DFT results

r2SCAN with HSE06 band edges run on monoclinic RbTaO₃, substitutional Cl on the O site (Cl_O), site 4i at 0.33 0 0.91 finished: unpaired electron count at charge +1 = 0.00, unpaired electron count at charge 0 = 1, unpaired electron count at charge -1 = 0.00
HSE06 run on FeB₂O₄(010) in P1̄, No. 2, terminated by O over B, from the bulk band edges finished: ionization potential (IP) = 6.6 eV
r²SCAN run on Zn₀.₃₇₅Mg₀.₆₂₅Al₂O₄ in Fd3̄m, No. 227, random solid solution finished: atomic volume = 9 Å3/atom
r2SCAN+rVV10 run on MgNi₂Bi₄ intermetallic in Cmcm, No. 63, (011) surface plane, terminated by MgBi (out of MgBi₂) over Bi (out of MgBi₂) and Ni finished: surface energy = 0.6 J/m²
r²SCAN run on Mg₂Pt intermetallic in I4/mcm, No. 140, (110) surface plane, terminated by half a plane of Mg over Mg finished: work function = 3.5 eV
r2SCAN+rVV10 run on Zn₃BeTe₄ (zinc beryllium telluride) in I4̄2m, No. 121, (001) surface plane, terminated by half a plane of Zn over 2 Te finished: depth of empty surface states below the conduction band minimum = 0.32 eV, mean of the two principal surface stresses (tension positive) = -0.2 N/m
r²SCAN run on TiFePt₂ intermetallic in I4/mmm, No. 139, (101) surface plane, terminated by half a plane of Ti over Pt finished: surface energy = 2.6 J/m²
r²SCAN run on AgAuF₅ (silver gold fluoride) in P1̄, No. 2, (010) surface plane, terminated by half a plane of Au over F finished: surface energy = 0.2 J/m²
r2SCAN with HSE06 band edges run on Y3ONS2 in C2/m, C on N's site finished: (+2/+3) charge transition level above the VBM = 0.37 eV, (+2/+3) charge transition level below the CBM = 2.86 eV, (+1/+2) charge transition level above the VBM = 0.70 eV, (+1/+2) charge transition level below the CBM = 2.53 eV, (0/+1) charge transition level above the VBM = 1.14 eV, (0/+1) charge transition level below the CBM = 2.10 eV
r²SCAN run on Nb₉PdAs₇ (niobium palladium arsenide) in P6̄, No. 174, (213̄0) surface plane, terminated by NbAs (out of Nb₂As) over As finished: work function = 4.0 eV
r²SCAN run on YPt₅Al₂ intermetallic in I4/mmm, No. 139, (101) surface plane, terminated by half a plane of Pt over Pt and Al finished: mean of the two principal surface stresses (tension positive) = 1.8 N/m
r2SCAN+rVV10 run on RbHgSbSe₃(010) in P2₁/c, No. 14, terminated by half a plane of Hg over RbSe finished: calculated electronic band gap of the surface = 1.31 eV
r²SCAN run on MgB4O7 in Cmcm, (100) surface, ending in O over B finished: position of filled surface states above the valence band edge = 1.27 eV, depth of empty surface states below the conduction band minimum = 0.49 eV, mean of the two principal surface stresses (tension positive) = 2.3 N/m
r²SCAN run on PrNi₄B (praseodymium nickel boride) in P6/mmm, No. 191, (101̄1) surface plane, terminated by Pr over Ni finished: work function = 2.9 eV
r²SCAN run on Ca₄GdO(BO₃)₃ in Cm, No. 8, neutral O-site vacancy (V_O), site 2a at 0.56 0 0.28, O-rich finished: formation energy E_f = 6.5 eV
r2SCAN+rVV10 with HSE06 band edges run on As₂SeS₂ in P2₁/c, No. 14, substitutional Ge on the As site (Ge_As), site 4e at 0.29 0.67 0.98 finished: unpaired electron count at charge +1 = 0.00, unpaired electron count at charge 0 = 1, unpaired electron count at charge -1 = 0.00
r²SCAN run on Ba3Y2WO9 in P-3m1, (10-10) surface, ending in half a plane of O over BaY finished: surface energy = 1.3 J/m²
r²SCAN run on ZrAgAl intermetallic in P6̄m2, No. 187, (101̄0) surface plane, terminated by Zr over Al finished: work function = 3.1 eV
DD-RSH-CAM run on MgSn₂O₃ (magnesium tin oxide) in Pnma, No. 62, Sn self-interstitial (Snᵢ) (remark: further charges may be stable) finished: (+2/+4) charge transition level above the VBM = 0.23 eV, (+2/+4) charge transition level below the CBM = 1.66 eV, (0/+2) charge transition level above the VBM = 1.15 eV, (0/+2) charge transition level below the CBM = 0.74 eV
r2SCAN+rVV10 with HSE06 band edges run on Mg2HgCdSe4 in I-42m, Cr on Mg's site finished: E_ZPL (electron capture, initial charge +1) = 1.00 eV, Franck-Condon shift dFC for capture of an electron by a center of charge +1 = 0.38 eV, ⟨ħω⟩ (e⁻ capture, initial q = +1) = 22 meV, lower bound on the Huang–Rhys factor S for electron capture in charge state +1 = 17.2, classical NMP barrier (e⁻ capture, initial charge state +1) = 0.26 eV, peak emission energy Eem for electron capture at charge +1 (if radiative) = 0.62 eV
r²SCAN run on sulvanite-type Cu₃NbS₄ finished: calculated minimum direct band gap = 2.26 eV
HSE06 run on monoclinic HfO₂, defect pair of substitutional Ti on the Hf site and a Hf-site vacancy (Ti_Hf–V_Hf) (remark: the host may rearrange around Ti_Hf–v_Hf(-2); Ti_Hf–v_Hf(-4) may not be converged; Ti_Hf–v_Hf can rearrange into a lower defect) finished: (−4/−2) charge transition level above the VBM = 2.05 eV, (−4/−2) charge transition level below the CBM = 3.64 eV
r2SCAN+rVV10 with HSE06 band edges run on BaAsSe₃ in P2₁/c, No. 14, substitutional P on the Se site (P_Se), site 4e at 0.36 0.5 0.27 finished: photoluminescence linewidth at room temperature for recombination of a conduction-band electron with the defect in charge state 0 = 0.34 eV
r2SCAN+rVV10 run on C₁₀H₁₈Cu₂N₄O₁₀(011̄) in P1̄, No. 2, terminated by H (out of H₂O₂) over O (out of NHO), H, half a plane of H, H, N, NH (out of NHO), Cu, HO₂ (out of H₂O₂) and H, from the bulk band edges finished: conduction band minimum below the vacuum level = 3.3 eV